First-principles data

At the DFT (r2SCAN) level, Gd4RhIn (F-43m) shows an incompressibility of 60 GPa.
At the DFT-PBEsol level, ZnTa2O6 (C2) shows a polycrystalline longitudinal sound velocity of 4.819 km/s, a transverse sound velocity v_t of the polycrystalline aggregate of 2.630 km/s and a Θ_D (elastic) of 377.4 K.
According to r2SCAN+rVV10, the neutral lead vacancy (site 1 of 2) in Pb₂CdSSe₂ (Imm2) (30 atoms per supercell, pure elements as reference) has a defect formation enthalpy ΔH_f of 2.31 eV.
At the DFT-PBEsol level, BaPt₂Cu₃ (P6/mmm) shows an incompressibility of 118 GPa.
According to SG4, InAlSe₂ (I4/mcm) (remark: without LO-TO splitting) has a highest Γ-point phonon frequency of 426 cm⁻¹.
According to DFT (LDA), a magnesium-on-bismuth substitution (site 1 of 2) in GeBi₄Te₇ (P3̄m1) (sublattice concentration 1/12) (remark: doubtful: it includes the strain energy of another functional's geometry) has a substitution energy of -0.65 eV.
According to DFT (r2SCAN), the (110) surface of K₂LiInAs₂ (Cmce) (9.9 Å slab) has a surface energy per unit area of 0.50 J m-2.
At the rev-vdW-DF2 level, the (010) surface of GaAlS₃ (Pnma) (7.1 Å slab) shows an E_vac − E_CBM of 4.17 eV.
According to DFT-PBEsol, a sheet of Hf₂Ta₂S₄Te₃Se has a density of states within about 0.4 eV of the Fermi energy of 0.412 states/eV per atom and a mixing energy relative to isostructural HfTaS₂Se₂ and HfTaS₂Te₂ sheets of 1.710 meV/atom.
According to r2SCAN+D3(BJ), a sheet of GaAlSe₃ (Cmc2₁) (number of layers: 2) has an E_vac − E_CBM of 3.97 eV.
At the DFT (r2SCAN) level, the (100) surface of RbNaS (P4/nmm) (11.6 Å slab) shows a theoretical E_g^dir of 2.453 eV.
At the r2SCAN+SOC level, a cadmium-on-zinc substitution in Ti₂ZnSb₃ (P4̄m2) (sublattice concentration 1/4) shows a density of states within about 0.4 eV of the Fermi energy of 0.619 states/eV per atom.
At the DFT (r2SCAN) level, a manganese-on-indium substitution in chalcopyrite CuInTe₂ (Mn doping level: 25%) shows a lattice parameter a of 6.192 Å, a lattice parameter c of 12.37 Å, a doped-site bond distance d_avg, averaged over the 4 nearest neighbours of 2.714 Å and a relative variation of the volume per atom of -2.206 %.
At the HSEsol level, a lithium-on-palladium substitution (next to 7 Ga, 1 Hf and 6 Pd) in HfPd₃Ga₂ (P3̄m1) (sublattice concentration 1/18) shows a density of states within about 0.4 eV of the Fermi energy of 0.343 states/eV per atom.
According to EV93, the (11-20) surface of Cd4HgSTe4 (R3m) (9.0 Å film) has an ionization energy of 5.02 eV.
At the hybrid DFT (HSE06) level, the (100) surface of Pu₂Ni₂In (P4/mbm) (7.1 Å slab) (remark: not the ground state) shows a total magnetic moment per atom of 2.12 μB per atom.
At the PET-MAD-S 1.6 (machine-learned potential) level, NaMg₂AlS₄ (I4̄2m) (remark: without LO-TO splitting) shows a highest Γ-point phonon frequency of 433 cm⁻¹.
At the hybrid DFT (HSE06) level, the (010) surface of Cd₃Zn₂Te₅ (Cm) (4.5 Å slab) shows an ionization energy of 5.89 eV.
At the DFT-PBEsol level, the neutral uranium vacancy in URuB₄ (Cmmm) (simulation box of 24 atoms) shows a density of states within about 0.4 eV of the Fermi energy of 0.711 states/eV per atom, a near-E_F spin polarization of 24.56 %, a total spin magnetic moment of the cell of 2.172 μ_B and a largest local magnetic moment (spin contribution) of 0.820 μ_B.
According to DFT (r2SCAN), Sc₈Te₃Se₅ (Imm2) has a density of states within about 0.4 eV of the Fermi energy of 0.584 states/eV per atom and an E_mix (ref. ScTe and ScSe, both P63/mmc) of 46.85 meV/atom.
According to DFT (r2SCAN), Lu substituting for Ca in CaCo3B2 (P6/mmm) (1 in 6) has a lattice parameter a of 5.145 Å, a lattice parameter c of 2.755 Å, a doped-site bond distance d_avg, averaged over the 20 nearest neighbours of 2.907 Å and a relative variation of the volume per atom of -0.304 %.
According to hybrid DFT (HSE06), a (100) film of Mg₂Zn₂Al (thickness ≈ 13 Å, indices referred to the ordered cell) has a density of states within about 0.2 eV of the Fermi energy of 0.378 states/eV per atom.
According to TM, a lutetium-on-iridium substitution in IrGe₄ (P3₁21) (sublattice concentration 1/6) has a density of states within about 0.4 eV of the Fermi energy of 0.302 states/eV per atom.
According to rVV10, a sheet of PtPd₂Te₃Se₃ (R3) (number of layers: 2) (remark: doubtful) has a workfunction of 4.60 eV.
At the r2SCAN+rVV10 level, a zirconium-on-chromium substitution in TiCr₂ (Fd3̄m) (sublattice concentration 1/16) shows a substitution energy of 1.72 eV.
According to vdW-DF-cx, MnP-type ZrTe (Pnma) has a density of states within about 0.4 eV of the Fermi energy of 0.484 states/eV per atom.
According to DFT-PBEsol, a copper-on-palladium substitution in HfPtPd₂ (P4/mmm) (Cu doping level: 12.5%) has a density of states within about 0.4 eV of the Fermi energy of 0.645 states/eV per atom.
According to r2SCAN+SOC, the (110) surface of Ru3PtGeSi3 (P4mm) (8.5 Å film) (remark: doubtful: it includes the strain energy of another functional's geometry) has a surface energy per unit area of 0.93 J m-2.
According to DFT-PBEsol, ScAl₂Si (I4̄m2) has a cell volume per atom of 16.2 A^3/atom.
According to r2SCAN+D3(BJ)-ATM, Cu2Ge3O8 (C2/m) (remark: not the ground state) has a total magnetic moment per atom of 0.15 μB per atom.
According to BEEF-vdW, a sodium-on-indium substitution in B2 PdIn (sublattice concentration 1/16) (remark: doubtful) has a substitution energy of 0.14 eV.
According to PBE0, alpha-K₂ZnBr₄ has a theoretical maximum gap around the Fermi energy of 5.705 eV and a theoretical highest occupied to lowest unoccupied eigenvalue gap of 5.705 eV.